Calculated properties

According to DFT (r2SCAN), BaCo2NbN3 in I4/mmm has a density of 6.62 g/cm³, an energy above competing phases of 112 meV/atom, a cohesive energy of 5.26 eV/atom and a states at Fermi level of 0.33 per eV per atom.
According to DFT (r2SCAN), HfTc3O8 in Cm has a density of 7.30 g/cm³ and a cohesive energy of 6.09 eV/atom.
According to r²SCAN+DMFT at 600 K with a fixed double counting, paramagnetic, Bi9Co2La9 in I4/mmm (double counting: fixed, bands: r2scan, kelvin: 600) has a paramagnet's gap by DMFT of 0.0 eV, a paramagnet's largest lasting local moment along one axis by DMFT of 1.14 μB and a largest instantaneous local moment along one axis by DMFT of 1.62 μB.
According to DFT (r2SCAN), HgNiO3 in R-3 has a formation energy of -0.6 eV/atom.
At the DFT (r2SCAN) level, SnTi3Ho in I4/mmm shows a volume of 21 Å³/atom.
At the G0W0 with spin-orbit coupling level, alpha-Bi2O3 shows a calculated band gap of 3.2 eV. In the lab, it shows a band gap of 2.8 eV (approximate).
According to DFT-PBEsol, Li2Co2NiRh3 in P-6m2 (remark: the magnetic order is undecided) has a net magnetic moment of 0.7 μB/atom.
According to r²SCAN+rVV10, BiHg3SeS3Br in P63mc has a lowest optical vibration at Γ of 22 cm⁻¹ and a highest vibration at Γ, with the longitudinal shift of 323 cm⁻¹.
According to DFT (r2SCAN), WAl2N4 in R-3 has a net magnetic moment of 0.0 μB/atom.
According to DFT (r2SCAN), Ta4Hf8C7N4 in P3m1 has a volume of 12 Å³/atom.
According to hybrid DFT (HSE06), BiRuO4 in C2/c has a calculated least direct gap of 1.56 eV.
At the hybrid DFT (HSE06) level, AuCa6O8 in I4/mmm shows a calculated least direct gap of 1.99 eV.
At the DFT (r2SCAN) level, Si8C7ONH in P3m1 shows a calculated band gap of 1.4 eV.
At the r²SCAN+U level, NbNi2O5 in Cc shows a formation energy of -1.9 eV/atom.
At the r²SCAN+rVV10 level, Au3F8 in P21/c shows a gain of a spin spiral over the lowest collinear order of 0.0 meV per magnetic atom, an angle from collinear of the spiral's nearest spins that turn of 0.00 ° and a twist of the spin spiral of 0 ° per nm.
At the r²SCAN+U+rVV10 level, SnMnZn2O6 in Imma shows a density of 5.88 g/cm³ and an energy above competing phases of 54 meV/atom.
At the DFT-PBEsol level, a FeMn3Sc2(11-20) slab in P63/mmc shows a surface energy of 2.4 J/m2.
At the DFT (r2SCAN) level, a PdFe3Ba2Ge4(1 1 3) slab in P42/mcm (remark: perhaps lowered by a distortion) shows a surface energy of 0.8 J/m2.
According to the learned potential PET-MAD, at its own relaxed structure and not DFT's, AlScSiO5 in P21/c has a volume in a learned potential, at its own relaxed structure of 10.35 Å³ per atom, a formation energy in a learned potential, at its own relaxed structures of -3.282 eV per atom and an energy above rivals in a learned potential, at its own relaxed structures of 123 meV per atom.
At the r²SCAN+rVV10 level, PtY2Se4 in Pbam shows a net magnetic moment of 0.0 μB/atom.
At the r²SCAN+rVV10 level, La3SbTe3 in R3c shows a volume of 32 Å³/atom.
According to G0W0 with the Bethe-Salpeter equation (from r²SCAN), BeMg2Si3N6 in Pna21 has an energy of the lowest direct exciton by G0W0 and the Bethe-Salpeter equation of 6.80 eV and a calculated binding energy of the exciton that the optical gap counts of 0.44 eV.
According to r²SCAN with spin-orbit coupling in second variation, Fe2WB4 in Immm has an orbital moment of the most magnetic atom in r2SCAN of 0.031 μB.
At the PBEsol+DMFT at 600 K with a fixed double counting, paramagnetic level, Ga2Mn3Si4 in Cmcm (double counting: fixed, bands: pbesol, kelvin: 600) shows a paramagnet's gap by DMFT of 0.0 eV, a mass enhancement by DMFT of 1.68, an electronic heat capacity coefficient γ by DMFT, per formula unit of 15.8 mJ/(mol K²), a paramagnet's largest lasting local moment along one axis by DMFT of 0.40 μB and a largest instantaneous local moment along one axis by DMFT of 1.87 μB.
At the DFT (r2SCAN) level, the (310) surface of Nb6Mn6ZnGaSi4 in C2/m shows a surface energy of 2.3 J/m2.
At the r²SCAN+rVV10 level, AuAgCF6 in P21 shows a formation energy of -1.5 eV/atom.
According to r²SCAN+rVV10, V2MnBiTe2 in P-3m1 has a largest atomic moment of 4.22 μB, a magnetisation of 0.34 T, a size of the spin polarisation at Fermi level of 78 % and a lead of parallel spins over the best other order of -83.8 meV per magnetic atom.
According to DFT (r2SCAN), the (110) surface of Al2CO in Pna21 has a surface energy of 1.8 J/m2.
According to r²SCAN+U, Mg2VO3 in P21/m has a bulk modulus of 173 GPa.
At the DFT (r2SCAN) level, Ni2FeRe in Pmmm shows a volume of 12 Å³/atom.
At the DFT (r2SCAN) level, V9In2Bi in P-3c1 shows a formation energy of 0.0 eV/atom.
According to r²SCAN+rVV10, Cu2CdGeTe4 in I-42m has a shear modulus of 23 GPa and a Young's modulus of 59 GPa.